First-principles data

According to LAK, tetragonal HfO6Sr2Zr [I4/m] (remark: doubtful: it includes the strain energy of another functional's geometry) has an energy of mixing from SrZrO3 and SrHfO3 in the I4/mcm structure of 0.144 meV/atom.